Within DFT (r2SCAN), an O atom (bonded to 3 In and 1 Zn; 2.70 Å from the defect) at an O vacancy holding one H (charge -1; as H on metal; the missing O was bonded to 1 In and 3 Zn; nearest metals In at 1.4 Å, Zn at 2.2 Å, Zn at 2.4 Å, Zn at 3.0 Å and In at 3.2 Å) in amorphous InGaZnO₄ (remark: not checked against measurements; a learned potential made the glass; metals trap two of the electrons, and in HSE06 such forms are almost never as stable as charge +1; includes a lasting rearrangement of the glass; without the cell's charged background, about 0.2 eV higher per unit of positive charge; with the core hole its sign may differ) is found to have an initial-state O 1s binding energy relative to the average for oxygen in the defect-free film of 0.15 eV and an initial-state O 1s core-level binding energy shift relative to the same atom in the defect-free structure of -0.14 eV.